gas-phase dissociative electron attachment e⁻ + RhMe → Rh⁻ + CH3
functional: B2GP-PLYP-D3(BJ)//ωB97X-D3(BJ)
remark: not checked against measurements; a ground state's spin is unsure; an atom's spin-orbit lowering may be too small
thermodynamic threshold energy at 0 K: 1.35 eV